DFT results

1. PdCuAg2 [P4/mmm]: DFT-r2SCAN average interband dielectric loss factor ε″ over the 800–2500 nm band 11